Calculated properties

## P on Ge's site near the interface of pseudomorphic Si0.5Ge0.5 on Si(001), 3.5 Å deep in Si0.5Ge0.5, measured from interface 1
HISS results
remark: one site in one model; shallow levels aren't counted
stable charge across the gap of Si0.5Ge0.5: 1 e

## an O vacancy near the interface of SiO2 on Si0.5Ge0.5(001) strained to Si, 0.4 Å into the amorphous SiO2 from interface 1, at a site bonded to 2 Si
HISS results
remark: one site in one model; shallow levels aren't counted
stable charge across the gap of Si0.5Ge0.5: 0.00 e